Calculated properties

| compound | theory | remark | exchange-reaction energy with a surface atom [eV] |
|---|---|---|---|
| single Ru atom adsorbed on Cu(110) | r²SCAN+rVV10 | the adatom is metastable, as it's lower once it enters or rearranges the surface | -0.199 |
| single Cu adatom on Ta(110) with Ge in a quarter of its top layer | r²SCAN+rVV10 | a lower site may have been missed; the clean slab's structure differs between functionals; the added element's arrangement is assumed | -0.073 |